silica (space group Ama2, orthorhombic), (100) biaxial strain, ε = +1% by GLLB-SC → electron effective mass m* 0.60 m0 [experimental value: SiO2 (amorphous): electron mass = 0.5 m_e (film, tunnelling effective mass, thermally grown thin oxide, Fowler-Nordheim tunnelling)]
BaAl2B2O7 (space group R32, rhombohedral), (0001) biaxial strain, ε = -1.5% by DFT-PBEsol → electron effective mass m* 0.54 m0
MgSn5O6 (space group P4mm), +0.75% biaxial strain in the (001) plane by r2SCAN+D3(BJ) → electron effective mass m* 0.37 m0
CaGa4O7 (space group C2/c), +1% biaxial strain in the (001) plane by PBE+D3 → electron effective mass m* 0.35 m0
ordered Ga0.5Al0.5N (space group Pm, monoclinic) by DFT-PBE → electron effective mass m* 0.29 m0
ScInO3 (scandium indium oxide) (space group R32, rhombohedral), (0001) biaxial strain, ε = +1% by revPBE → electron effective mass m* 0.36 m0
HfGeSi4N8 (space group Pm, monoclinic), (001) biaxial strain, ε = -1.2% by DFT-PBEsol → electron effective mass m* 1.07 m0
Al3GaSb2As2 (space group Cmm2), +3.6% biaxial strain in the (001) plane by SCAN → electron effective mass m* 0.12 m0